With HSE, we obtain for a neutral Ge interstitial in SiGe in P3m1 (32-atom cell) (remark: doubtful) a total magnetic moment per cell of 0.500 μB and a maximum local spin moment of 0.094 μB.
With PET-OMat-S (machine-learned potential), we obtain for a two-dimensional (2D) nanosheet of S4 Sn1 Zr1 in P2/m (1 monolayer) (remark: doubtful: it includes the strain energy of another functional's geometry) an E_f of -0.91 eV/atom.
With DFT-LDA, we obtain for a Pb_Al center in cubic Laves phase CaAl₂ (sublattice concentration 1/32) a substitution energy E_sub of 0.11 eV.
Calculations on N3 O1 V4 in Pm3̄m with PBEsol+U yield a bulk modulus K of 315 GPa.
Calculations on a (110)-oriented cesium hexafluorogermanate surface in Fm3̄m (9.7 Å slab) with MS2 yield a CBM depth below vacuum of 1.91 eV.
Calculations on a two-dimensional (2D) nanosheet of 2H-molybdenum ditelluride in P6₃/mmc (1 monolayer) with r2SCAN+rVV10 yield a cleavage energy Ecl of 0.36 J/m².
Calculations on Fe substituting for Ni in NiO in Fm-3m (1 in 16) with GGA-PBEsol (remark: not the ground state) yield a N(E) within ~0.4 eV of EF of 0.925 states/eV per atom, a near-EF spin polarization of -26.77 %, a total magnetic moment per cell of 22.23 μB and a maximum local spin moment of 3.646 μB.
With AM05, we obtain for a thin (111)-oriented layer of Fe1 Ni3 (approximately 8 Å thick) a work function of 4.79 eV.